With MS0, we obtain for neutral V(Sb) (site 5 of 6) in monoclinic Al5InSb6 in Pm (24-atom simulation cell, with respect to the elemental phases) (remark: doubtful: it includes the strain energy of another functional's geometry) a defect formation energy of 3.81 eV.
Calculations on a neutral H interstitial in Ba2TaRuO6 in P4/mmm (30-atom cell, from the pure elements) with PBEsol yield a defect formation energy of 0.83 eV.